Calculated properties

Formula	Space group	Method	Result
CoSc4As	Pnma, no. 62	DFT (r2SCAN)	electron occupation of the 4p subshell per arsenic atom 4.1; barycentre of the filled part of the As 4p band referenced to the Fermi energy -3.52 eV
Ca6N2Te3	R-3c, no. 167	r2SCAN+rVV10	electron occupation of the 2p subshell per nitrogen atom 4.9; band center ε_2p − E_VBM of occupied N states -1.10 eV; electron occupation of the 5s subshell per tellurium atom 1.8; band center ε_5s − E_VBM of occupied Te states -10.77 eV; electron occupation of the 5p subshell per tellurium atom 5.4; band center ε_5p − E_VBM of occupied Te states -2.38 eV
MgLaCa	I4mm, no. 107	DFT (r2SCAN)	electron occupation of the 5d subshell per lanthanum atom 2.8; barycentre of the filled part of the La 5d band referenced to the Fermi energy -0.83 eV; electron occupation of the 4f subshell per lanthanum atom 0.1; barycentre of the filled part of the La 4f band referenced to the Fermi energy -0.51 eV
AlRh2Mg	P4/mmm, no. 123	DFT (r2SCAN)	electron occupation of the 4d subshell per rhodium atom 8.7; barycentre of the filled part of the Rh 4d band referenced to the Fermi energy -2.32 eV; electron occupation of the 3p subshell per aluminum atom 2.1; barycentre of the filled part of the Al 3p band referenced to the Fermi energy -3.70 eV
RuFeMg2As2	C2/m, no. 12	DFT (r2SCAN)	electron occupation of the 4p subshell per arsenic atom 4.3; barycentre of the filled part of the As 4p band referenced to the Fermi energy -4.46 eV
AlAu4Ag2Ba2	I4/mmm, no. 139	DFT (r2SCAN)	electron occupation of the 5p subshell per barium atom 6.0; barycentre of the filled part of the Ba 5p band referenced to the Fermi energy -13.92 eV; electron occupation of the 4d subshell per silver atom 9.9; barycentre of the filled part of the Ag 4d band referenced to the Fermi energy -4.86 eV; electron occupation of the 5d subshell per gold atom 9.8; barycentre of the filled part of the Au 5d band referenced to the Fermi energy -4.64 eV
ThCeCa2As4	P2/m, no. 10	r2SCAN+rVV10	electron occupation of the 4s subshell per arsenic atom 1.6; band center ε_4s − E_VBM of occupied As states -9.41 eV; electron occupation of the 4p subshell per arsenic atom 4.1; band center ε_4p − E_VBM of occupied As states -1.36 eV
AuF	I41/amd	DFT (r2SCAN)	electron occupation of the 5d subshell per gold atom 9.5; band center ε_5d − E_VBM of occupied Au states -2.95 eV; electron occupation of the 2p subshell per fluorine atom 5.6; band center ε_2p − E_VBM of occupied F states -5.35 eV
BeCaB14	Imma, no. 74	DFT (r2SCAN)	electron occupation of the 2p subshell per boron atom 2.4; band center ε_2p − E_VBM of occupied B states -4.91 eV
C12H14O2	P-1	r2SCAN+rVV10	electron occupation of the 2p subshell per carbon atom 2.8; band center ε_2p − E_VBM of occupied C states -5.00 eV; electron occupation of the 1s subshell per hydrogen atom 0.7; band center ε_1s − E_VBM of occupied H states -5.50 eV; electron occupation of the 2p subshell per oxygen atom 4.5; band center ε_2p − E_VBM of occupied O states -3.95 eV
NpRb2Br6	P4/mnc, no. 128	r2SCAN+U	electron occupation of the 4p subshell per rubidium atom 6.0; band center ε_4p − E_VBM of occupied Rb states -9.37 eV; electron occupation of the 6d subshell per neptunium atom 2.3; electron occupation of the 5f subshell per neptunium atom 3.8; band center ε_5f − E_VBM of occupied Np states -0.79 eV; electron occupation of the 4p subshell per bromine atom 5.4
GeSb6Te10	R-3m	r2SCAN+rVV10	electron occupation of the 4s subshell per germanium atom 1.9; band center ε_4s − E_VBM of occupied Ge states -7.58 eV; electron occupation of the 4p subshell per germanium atom 2.2; electron occupation of the 5s subshell per antimony atom 1.9; band center ε_5s − E_VBM of occupied Sb states -9.23 eV; electron occupation of the 5p subshell per antimony atom 2.8
InMgAgF6	P42nm, no. 102	DFT (r2SCAN)	electron occupation of the 2p subshell per fluorine atom 5.7; band center ε_2p − E_VBM of occupied F states -4.30 eV
LaSAt	R-3m, no. 166	r2SCAN+rVV10	electron occupation of the 5d subshell per lanthanum atom 1.7; electron occupation of the 4f subshell per lanthanum atom 0.2; band center ε_4f − E_VBM of occupied La states -1.24 eV; electron occupation of the 3p subshell per sulfur atom 4.7; band center ε_3p − E_VBM of occupied S states -1.95 eV; electron occupation of the 6p subshell per astatine atom 5.3
GaIrFeZr	F-43m, no. 216	DFT (r2SCAN)	electron occupation of the 4s subshell per gallium atom 1.2; barycentre of the filled part of the Ga 4s band referenced to the Fermi energy -7.53 eV; electron occupation of the 4p subshell per gallium atom 2.5; barycentre of the filled part of the Ga 4p band referenced to the Fermi energy -3.58 eV
PaNiBa2O6	Fm-3m, no. 225	r2SCAN+U	electron occupation of the 5p subshell per barium atom 5.9; barycentre of the filled part of the Ba 5p band referenced to the Fermi energy -11.42 eV; electron occupation of the 3d subshell per nickel atom 8.1; barycentre of the filled part of the Ni 3d band referenced to the Fermi energy -3.23 eV; electron occupation of the 6d subshell per protactinium atom 1.8; barycentre of the filled part of the Pa 6d band referenced to the Fermi energy -3.57 eV
C14H8Cl2	P-1, no. 2	r2SCAN+rVV10	electron occupation of the 2p subshell per carbon atom 3.0; electron occupation of the 1s subshell per hydrogen atom 0.7; band center ε_1s − E_VBM of occupied H states -6.30 eV; electron occupation of the 3p subshell per chlorine atom 5.1; band center ε_3p − E_VBM of occupied Cl states -4.05 eV
RhFe2Sc3Ge3	Amm2, no. 38	DFT (r2SCAN)	electron occupation of the 4s subshell per germanium atom 1.4; barycentre of the filled part of the Ge 4s band referenced to the Fermi energy -9.15 eV; electron occupation of the 4p subshell per germanium atom 3.3; barycentre of the filled part of the Ge 4p band referenced to the Fermi energy -2.99 eV
Cu3ZnO6H6Cl2	R-3m, no. 166	r2SCAN+U	electron occupation of the 3d subshell per copper atom 9.2; band center ε_3d − E_VBM of occupied Cu states -3.20 eV; electron occupation of the 3d subshell per zinc atom 10; band center ε_3d − E_VBM of occupied Zn states -4.05 eV; electron occupation of the 2p subshell per oxygen atom 5.2; band center ε_2p − E_VBM of occupied O states -3.65 eV
GaBiGeO5	C2/c, no. 15	DFT (r2SCAN)	electron occupation of the 2p subshell per oxygen atom 5.0; band center ε_2p − E_VBM of occupied O states -2.61 eV
RbUO3	Pm-3m	r2SCAN+U	electron occupation of the 2p subshell per oxygen atom 4.7; band center ε_2p − E_VBM of occupied O states -2.58 eV
Zn4Ni15Mo	P4/mmm, no. 123	DFT (r2SCAN)	electron occupation of the 4d subshell per molybdenum atom 5.4; barycentre of the filled part of the Mo 4d band referenced to the Fermi energy -3.77 eV; electron occupation of the 3d subshell per nickel atom 8.9; barycentre of the filled part of the Ni 3d band referenced to the Fermi energy -2.00 eV; electron occupation of the 3d subshell per zinc atom 10; barycentre of the filled part of the Zn 3d band referenced to the Fermi energy -7.28 eV
Sn3In3La10	P-62m, no. 189	DFT (r2SCAN)	electron occupation of the 5p subshell per indium atom 2.3; barycentre of the filled part of the In 5p band referenced to the Fermi energy -0.93 eV; electron occupation of the 5s subshell per tin atom 1.4; barycentre of the filled part of the Sn 5s band referenced to the Fermi energy -6.90 eV; electron occupation of the 5p subshell per tin atom 2.9; barycentre of the filled part of the Sn 5p band referenced to the Fermi energy -1.54 eV
Sn2Au9La	R-3m, no. 166	DFT (r2SCAN)	electron occupation of the 5s subshell per tin atom 1.8; barycentre of the filled part of the Sn 5s band referenced to the Fermi energy -6.53 eV; electron occupation of the 5p subshell per tin atom 2.6; barycentre of the filled part of the Sn 5p band referenced to the Fermi energy -3.19 eV